{"compound": "ZnO (wurtzite), Li content 16.7% and B content 16.7% of cation sites", "system": "stress-free, one quasi-random Zn32Li8B8O48 cell, single domain", "method": "DFT (LDA)", "remark": "not checked against measurements", "stiffness matrix element C11 [GPa]": 175, "stiffness matrix element C12 [GPa]": 94, "stiffness matrix element C13 [GPa]": 83, "stiffness matrix element C33 [GPa]": 159, "stiffness matrix element C44 [GPa]": 39}
{"compound": "gaseous GeH2Cl2", "system": "name: dichlorogermane", "method": "ωB97M-V without VV10//ωB97X-D3(BJ)", "μ [D]": 2.01}
{"compound": "quartz (silicon(IV) oxide)", "space_group": "P3_221", "system": "silicon-site copper (CuSi), charge 0, spin 3/2, about C2 symmetry, nucleus: Cu with 4 O at 1.78 to 1.79 Å, part of the defect and with the most spin", "method": "PBEsol on HSE06 geometries", "local spin population from Voronoi analysis [electrons]": 1.084}
{"compound": "polar orthorhombic ZrO2 containing Si on 12.5% of the cation sites in a planar arrangement, adjacent cation planes normal to the a axis being filled in turn", "system": "stress-free, Zr28Si4O64 cell, single domain, axis 1 the long one and 3 along the polarization as counted from fluorite", "method": "r²SCAN+rVV10", "remark": "not checked against measurements; functionals disagree widely", "piezoelectric modulus e33 [C m⁻²]": -1.54}